* a-SiO2 (4.1 OH/nm²), MoOF4 adsorbed on a full inhibitor layer of acetic acid (bound by AcOH + OH* → C2H3O2* + H2O; 3.4 per nm²), 1.45 nm² supercell: HSE06-D3(BJ)//r2SCAN+rVV10 (remark: not checked against measurements; one patch of a glass that a learned potential made; the slab has a lower form) molecular adsorption energy (negative if bound) -1.00 eV
* product adduct in the gas-phase ligand-exchange reaction of Rh(CH2CHCH2)3 with SiH2Cl2 to give RhH(CH2CHCH2)2 and SiHCl2CH2CHCH2, total electron spin 0: ωB97X-D3(BJ) Rh–C separation for the bond that undergoes scission in the reaction 3.65 angstrom, rhodium-carbon bond order from Mayer analysis for the bond that the reaction breaks 0.02, Si–H separation for the bond that undergoes scission in the reaction 1.89 angstrom, silicon-hydrogen bond order from Mayer analysis for the bond that the reaction breaks 0.37, separation of the rhodium and hydrogen atoms between which the reaction forms a bond 1.61 angstrom, Rh–H Mayer BO (bond made in the reaction) 0.55
* α-In2Se3/α-In2Se3 bilayer (top layer fourfold side up, bottom layer fourfold side down) undergoing interlayer translation from AbBcA BaCcB to AbBcA CbAaC, in-plane lattice strained +4% along both axes, site letters run upward, cations lowercase and anions uppercase: optB86b-vdW (remark: not checked against measurements) in-plane lattice constant held at that of the equally strained single layer 4.209 angstrom, second-order 2D elastic constant C11 of a single sheet 49.6 N/m, second-order 2D elastic constant C12 of a single sheet 18.8 N/m
* an isolated pair of neutral Zr and La atoms, lowest electronic state found, classical scattering by the repulsive part of the potential, by centre-of-mass energy: scalar-relativistic Hartree-Fock (remark: not checked against measurements) momentum transfer cross-section σmt at a collision energy of 100 eV 5.74 Å², momentum transfer cross-section σmt at a collision energy of 300 eV 3.62 Å², momentum transfer cross-section σmt at a collision energy of 1000 eV 1.95 Å², momentum transfer cross-section σmt at a collision energy of 3000 eV 1.04 Å²
* In-Ga-Zn oxide (amorphous, 2:1:3 metal atomic ratio), Zn atom (bonded to 4 O; to 5 O without the defect; 3.89 Å from the defect) at an O vacancy holding one H (charge +1; as H on metal; the missing O was bonded to 1 In and 2 Zn; nearest metals Zn at 2.0 Å, Zn at 2.2 Å, In at 2.5 Å, Zn at 3.0 Å and In at 3.1 Å): LAK on r2SCAN geometries (remark: such values missed their lab check; a learned potential made the glass) ⁶⁷Zn NQCC (C_Q) -17.5 MHz
* EtCOOH adsorbed on bare RuO2(110), coverage 0.85 per nm², intact: vdW-DF2 (remark: at best metastable, as a reacted form is lower in r2SCAN+rVV10) d_min(O_ads-Ru_surf) 2.15 angstrom
* nonpolar o-HfO2 (Pbcn) with a cation-site Sn fraction of 3.12% and uncompensated vacancies on 3.12% of the O sites, cell and ions relaxed to zero stress, single Hf31SnO62 SQS cell: PBEsol (remark: not checked against measurements) energy relative to the polar orthorhombic Pca2_1 phase 61.8 meV per formula unit
* the reaction Cu(P(CH3)3)(Cp)* → Cu(Cp)* + P(CH3)3* on Al-terminated θ-CuAl2(001): rev-vdW-DF2 (remark: this method puts whole depositions too far uphill) ΔE_rxn (species adsorbed separately) -0.46 eV
* H3PO4-assisted hydrolysis of the Si–O bond in the SiO2 cluster model SiF3-OSi(OH)3 in aqueous solution, 3 extra explicit H2O, [etchant] = 1 M, associative pathway: ωB97M-V/C-PCM//B3LYP-D4 (remark: this method missed its lab check) ΔG‡ at 25 °C (maximum rise in G from the reactants or any prior minimum) 48.9 kJ mol⁻¹, lg(k/s⁻¹) per bond from Eyring theory at 25 °C and c(etchant) = 1 mol/L 4.2
* a free-standing (001) film of 6 cation layers cut from tetragonal (P42/nmc) HfO2, indexed on a 3.6 × 3.6 × 5.2 Å cell, with 2 × (O replaced by NH) on each face per 25 Å² cell: r2SCAN+rVV10 (remark: not checked against measurements; it may have no barrier to the lower form; sensitive to the arrangement of H; only metastable; the k-mesh can miss a band edge) mean electron affinity χ of the two faces, referenced to the bulk conduction band minimum 1.28 eV
* clean (0001)-oriented β-Si3N4 slab, etch step *NH2 + *NH → *N + NH3(g) (NH3 forming from NH2 and a neighbouring NH; once the site has reacted with 3 HCl), 1.50 nm² surface cell: transition-state theory on HSE06-D3(BJ)//r2SCAN+rVV10 (remark: not checked against measurements; the initial surface may have a lower form; the products lie above the transition state; the surface is metastable, as it has a lower form) log10 of the rate constant for crossing the barrier (in s⁻¹) at 25 °C -3.4, log10 of the rate constant for crossing the barrier (in s⁻¹) at 250 °C 3.8, log10 of the rate constant for crossing the barrier (in s⁻¹) at 600 °C 7.6
* chlorine-passivated germanium (110) surface, reaction SiH2Cl2(g) + Cl* → H* + SiHCl3(g) (exchange with a surface group; the two bonds swap partners) at a surface Ge atom, 1.36 nm² surface cell: transition-state theory on ωB97M-V//r2SCAN+rVV10 (remark: not checked against measurements; includes the strain of a crowded layer) base-10 logarithm of the per-site rate (s⁻¹, per free site) of barrier crossing from the gas at 1 Torr and 300 °C -16.3, base-10 logarithm of the per-site rate (s⁻¹, per free site) of barrier crossing from the gas at 1 Torr and 400 °C -13.7, base-10 logarithm of the per-site rate (s⁻¹, per free site) of barrier crossing from the gas at 1 Torr and 500 °C -11.8, log10(k/s⁻¹) from the adsorbed state at 300 °C -8.4, log10(k/s⁻¹) from the adsorbed state at 400 °C -5.6, log10(k/s⁻¹) from the adsorbed state at 500 °C -3.4
* 4H-SiC (P63mc), W on C's site, 4H polytype, hexagonal (h) C site, neutral, W relaxed off the site, like an interstitial beside a vacancy: PBEsol (partly with r2SCAN force constants) + T-matrix (remark: not checked against measurements; from a small supercell, whose images affect the defect strongly) phonon-scattering resonance frequency f_res 3.5 THz
* a-InZnO (In:Zn = 1:1), O atom (neighbours Zn at 2.06 Å (which has 4 O), Zn at 2.15 Å (5 O), In at 2.18 Å (6 O), In at 2.28 Å (5 O); 2.84 Å from the defect) at an O vacancy (charge +1; the missing O was bonded to 2 In and 1 Zn; nearest metals In at 1.9 Å, In at 2.0 Å, Zn at 2.1 Å, Zn at 3.4 Å and Zn at 3.4 Å): r²SCAN (remark: a learned potential made the glass; it may ionize in a larger cell; this form is never the stable one in HSE06) s-projected atomic spin population (PAW sphere) 0.008 electrons, p contribution to the atom's net spin in its projector augmented-wave (PAW) sphere 0.065 electrons
* gas-phase reaction Y(NEt2)3 → Y(NEt2)2 + NEt2: CCSD(T)//PBE0-D3(BJ) (remark: not checked against measurements) bond dissociation energy at 298 K (as an enthalpy) 368.8 kJ mol⁻¹
* (131) twin boundary in C54 TiSi2 decorated with F interstitials, solute loading 1.37 atoms nm⁻², a the shortest axis, c the longest: LAK + Landauer transport (remark: the same calculation in r2SCAN missed its lab check on pure metals' clean boundaries; may not be converged) solute-induced increase in specific grain boundary resistance -0.050 fΩ m², resistance–area product (RA) 1.86 fΩ m², mean electron reflection probability 53.8 %, Landauer conductance per unit area 0.2901 ×10¹⁵ S/m²
* monoclinic IGZO (P2/m, no. 10), hydrogen interstitial neighboring an indium vacancy, Ga and Zn ordered in rows, charge -1, spin 1/2, on the In site with 6 O at a mean 2.19 Å, about Cs symmetry, nucleus: H with 1 O at 0.97 Å, part of the defect, 3.57 Å from the atom with the most spin: PBEsol on HSE06 geometries ¹H isotropic hyperfine coupling constant -0.02 MHz, ¹H dipolar hyperfine coupling T (A∥ = a_iso + 2T) 1.10 MHz, integrated spin magnetization in the atom's Voronoi volume -0.001 electrons
* In-Ga-Zn oxide (amorphous, 1:3:6 metal atomic ratio), Zn atom (neighbours O at 1.94, 1.96, 1.99 and 2.03 Å; H at 1.81 Å; nearest metal Zn at 2.84 Å; 1.81 Å from the defect) at interstitial H (charge 0; as H on metal; nearest metals Zn at 1.8 Å, Zn at 2.4 Å, Ga at 2.7 Å, Ga at 2.8 Å and In at 3.3 Å): HSE06 on r2SCAN geometries (remark: a learned potential made the glass; the structure isn't a minimum in HSE06; the isotropic part lacks core polarization; this form is never the stable one in HSE06) isotropic ⁶⁷Zn hyperfine coupling constant -45.3 MHz, ⁶⁷Zn hyperfine tensor eigenvalue closest to zero -32.4 MHz, principal ⁶⁷Zn hyperfine coupling constant of intermediate magnitude -43.6 MHz, principal value of A(⁶⁷Zn) with the largest magnitude -59.9 MHz
* Mo(CO)4 + H⁻ channel of DEA to gaseous MoH(CO)4: ωB97M-V//ωB97X-D3(BJ) (remark: not checked against measurements) thermochemical onset at 0 K 1.03 eV
* CH3C(C)CHC adsorbed on Ru(0001) with an O precoverage of 11.8 nm⁻², surface cell area 1.02 nm²: r2SCAN+rVV10//rev-vdW-DF2 (remark: the same calculation in rev-vdW-DF2 missed its lab check on clean surfaces) reaction energy of formation from gaseous CH4 and gaseous H2 6.30 eV, ΔE_ads relative to the clean surface (positive = weaker adsorption) 2.04 eV
* decomposition SiClI* → SiI* + Cl* over Si-terminated PtSi(011), indexed with b < a < c: rev-vdW-DF2 (remark: not checked against measurements) ΔE_rxn (species adsorbed separately) -0.51 eV
* InP (F-43m) with Sn on 6.25% of the In sites (1.2×10²¹ cm⁻³), periodic array of neutral dopants, at the undoped r2SCAN+rVV10 lattice: r²SCAN (remark: not checked against measurements) SOC-induced change in EF − E_CBM (undoped host, rigid-band approximation, same electron concentration) -0.002 eV
* layered hexagonal (held flat) AlN with Er on 4.17% of the cation sites, stress-free, one quasi-random Al46Er2N48 cell: r2SCAN+rVV10 (remark: the same calculation in HSE06 missed its lab check; 4f levels left out) calculated Eg (counting any defect levels) 3.72 eV
* cubic YMgCu4 (F-43m, no. 216), r2SCAN-relaxed structure: r2SCAN+SOC G/A (ballistic) across (001) 0.527 ×10¹⁵ S/m², G/A (ballistic) across (110) 0.584 ×10¹⁵ S/m², G/A (ballistic) across (111) 0.585 ×10¹⁵ S/m²
* Hf-doped CaTiO3 perovskite (7 Hf replacing Ti per 8 f.u.), single SQS cell, stress σ = 0, SG P-1, pseudocubic setting with a ≤ b ≤ c: LDA (remark: the same calculation in PBEsol on the r2SCAN+rVV10 structure missed its lab check) clamped-ion permittivity ε∞,a 4.61, optical dielectric constant along the b axis 4.68, high-frequency relative permittivity parallel to the c axis 4.70
* CH3CO on W(110): RPBE//rev-vdW-DF2 (remark: the same calculation in rev-vdW-DF2 missed its lab check) formation energy relative to CH4(g), H2O(g) and H2(g) 1.44 eV
* bare TiN(100), MoCl5 adsorbed on a full inhibitor layer of trimethoxy(phenyl)silane (bound by SiPh(OMe)3 → SiC8H11O2* + CH3O*; 1.1 per nm²), 1.78 nm² cell: transition-state theory on r2SCAN+rVV10 (remark: not checked against measurements; its electronic state is in doubt; with estimated vibrations) kB T² d ln k_des/dT for molecular desorption at 400 °C 7.02 eV, lg(A/s⁻¹) for desorption of the undissociated molecule, T = 400 °C 19.3, base-10 logarithm of the rate constant for desorption of the intact molecule in s⁻¹ at 250 °C -48.3, base-10 logarithm of the rate constant for desorption of the intact molecule in s⁻¹ at 400 °C -33.3, base-10 logarithm of the rate constant for desorption of the intact molecule in s⁻¹ at 550 °C -23.7
* cubic scandium trialuminide (Pm-3m, no. 221), carbon interstitial migration, highest-energy TS for 3D migration, C coordination: 3 Al + 2 Sc: r²SCAN (remark: rough, from a coarse k-mesh) relaxation volume 12.8 Å³
* amorphous In-Ga-Zn oxide (In:Ga:Zn = 5:1:3), O atom (bonded to 2 In and 1 Zn; to 3 In and 1 Zn without the defect; 2.29 Å from the defect) at an O vacancy (charge +2; the missing O was bonded to 2 In and 1 Zn; nearest metals Zn at 2.0 Å, In at 2.4 Å, In at 2.5 Å, In at 3.4 Å and In at 3.5 Å): r²SCAN (remark: such values missed their lab check; a learned potential made the glass) electric quadrupole coupling constant C_Q of the O-17 nucleus -3.92 MHz, EFG tensor asymmetry 0.87
* otherwise clean GaAs(001)-c(4×4)α, reaction H* → H(g) (desorption of a radical) at a surface Ga atom, a neighbouring As bears nothing, the dimer is the middle one of its block, 1.28 nm² cell: RPBE//r2SCAN+rVV10 (remark: not checked against measurements) calculated desorption energy 2.05 eV
* a-InGaZnO (In:Ga:Zn = 1:2:1) with one O atom replaced by N, O site, originally CN = 3 with r(O–Ga) = 1.85, 1.86 Å and r(O–In) = 2.22 Å: HSE06 (remark: a learned potential made the glass; not checked against measurements, and a related check on crystals missed; a single hole may be bound too weakly; one site in one model; includes a lasting rearrangement of the glass) effective electron correlation energy (U) 0.23 eV
* Mo6 cluster on freestanding monolayer MoS2 with one in 16 top S atoms missing, putative global minimum, unreacted with the surface: rev-vdW-DF2 (remark: the same calculation in r2SCAN+rVV10 missed its lab check) excess energy per atom relative to the bulk metal 2.08 eV, energy released per atom on forming the adsorbed cluster from free gas-phase atoms (positive if exothermic) 4.68 eV